Li2TaAsO6 (R3) (on the lattice of Li2TaNbO6) was studied in PBEsol, where its CBM effective mass equals 0.65 m₀.
Ge4SSe2Te (Cm, #8) was studied in LDA, where its CBM effective mass equals 0.24 m₀.
Within GLLB-SC, Li2SrGeS4 (I-42m, #121) (biaxially strained by +1.6% in the (001) plane, cell otherwise fixed) is found to have a CBM effective mass of 0.49 m₀.
MgLa2O4 (I4/mmm, #139) ((001) biaxial strain, ε = +0.8%) was studied in PBEsol, where its CBM effective mass equals 0.55 m₀.
Within PBE, Ba4Ti2PtO10 (Cmce, #64) (ε_[010] = +2%, uniaxial) (remark: doubtful) is found to have a CBM effective mass of 1.45 m₀.
Within r2SCAN, YGaO3 (R-3c) is found to have a CBM effective mass of 0.51 m₀.
SrCaHf2O6 (I-42m, #121) ((001) biaxial strain, ε = -2.4%) was studied in r2SCAN, where its CBM effective mass equals 0.94 m₀.
Within PBE, Al2AsSb (P-4m2) is found to have a CBM effective mass of 0.11 m₀.